Computed values

[r2SCAN+rVV10] OH-terminated α-cristobalite SiO2(101) with 4.9 OH nm⁻² as single silanols, reaction Zn-O-H* + SiH(NMe2)3 → Zn-O-SiH(NMe2)2* + HNMe2 (next cycle's ligand exchange; following O-H* + ZnMe2 → O-ZnMe* + CH4 and then O-ZnMe* + H2O → O-Zn(OH)* + CH4; the grafted Zn is bonded to one O and one OH of the surface), simulation box cross-sectional area: 1.63 nm2 (remark: this method missed its lab check on barriers; a higher saddle may lie on the way; the barrier may be largely the molecule's release from another site; the by-product is still bonded; the reference surface relaxed to a lower form): backward activation energy from the adsorbed product complex = 0.06 eV